Calculations on monoclinic FePO4 with r2SCAN+U yield a m_e*[010] of 39 m0 and an electron effective mass at 2° from the c axis of 47 m0.
Calculations on NiV2Te2O10 [P-1, no. 2] with r2SCAN+U yield an effective electron mass at 39° to the b* axis of 2.4 m0, an electron effective mass along a direction 40° from the reciprocal axis c* of 7.5 m0 and an effective electron mass at 3° to the a direction of 18 m0.
Calculations on C13H15NO5 [P-1, no. 2] with r2SCAN+rVV10 yield an electron effective mass along [1−10] of 2.5 m0 and an electron effective mass at 14° from [110] of 20 m0.
With r2SCAN, we obtain for CuGaTeS [I212121] a conduction-band effective mass along a of 0.13 m0, an electron mass parallel to the c-axis of 0.14 m0 and a m_e*[010] of 0.16 m0.
Calculations on ordered Cs0.5K0.5PbCl3 [R3, no. 146] with r2SCAN+rVV10 yield a conduction-band effective mass parallel to the ab plane of 1.0 m0 and an electron mass parallel to the c-axis of 1.2 m0.
Calculations on GeB4O7 [Pmn21] with r2SCAN yield an electron mass parallel to the c-axis of 0.79 m0, a m_e*[010] of 0.93 m0 and a conduction-band effective mass along a of 1.1 m0.
Calculations on AgBiSnTe3 [P21/m] with r2SCAN+rVV10 yield an effective electron mass at 5° to the a direction of 0.19 m0, a m_e*[010] of 0.22 m0 and an electron effective mass along a direction 5° from the reciprocal axis c* of 1.1 m0.
Calculations on RbInICl [R3m, no. 160] with r2SCAN+rVV10 yield a conduction-band effective mass parallel to the ab plane of 0.35 m0 and an electron mass parallel to the c-axis of 0.48 m0.
With r2SCAN, we obtain for LuBiO4 [P2/c] an effective electron mass at 2° to the a direction of 0.23 m0, a m_e*[010] of 0.40 m0 and an electron effective mass along a direction 2° from the reciprocal axis c* of 0.41 m0.
With r2SCAN+rVV10, we obtain for Ga2Se3 [P6122, no. 178] a conduction-band effective mass parallel to the ab plane of 0.17 m0 and an electron mass parallel to the c-axis of 0.21 m0.
With r2SCAN, we obtain for ReP2O7 [P-1, no. 2] an electron effective mass at 7° from [1−11] of 2.8 m0, an electron effective mass at 15° from [10−1] of 3.6 m0 and an electron effective mass at 21° from [110] of 16 m0.
Calculations on Cs2ZnI4 [Pnma] with r2SCAN+rVV10 yield a m_e*[010] of 0.37 m0, an electron mass parallel to the c-axis of 1.1 m0 and a conduction-band effective mass along a of 1.1 m0.
With r2SCAN+U, we obtain for ZnGe2VO6 [P21/c] an electron effective mass at 6° from the c axis of 0.38 m0, an electron effective mass at 6° from the normal to the bc plane of 0.45 m0 and a m_e*[010] of 0.47 m0.
Calculations on K2BaP2O7 [R32, no. 155] with r2SCAN yield a conduction-band effective mass parallel to the ab plane of 0.53 m0 and an electron mass parallel to the c-axis of 0.55 m0.
Calculations on VW3(PO4)6 [P1, no. 1] with r2SCAN+U yield an electron effective mass at 4° from [101] of 3.4 m0, an electron effective mass at 9° from [10−1] of 5.4 m0 and an effective electron mass at 9° to the b* axis of 27 m0.
With r2SCAN+rVV10, we obtain for Ce4MnBr5 [C2/m, no. 12] a m_e*[010] of 3.0 m0 and an electron effective mass at 4° from the c axis of 7.7 m0.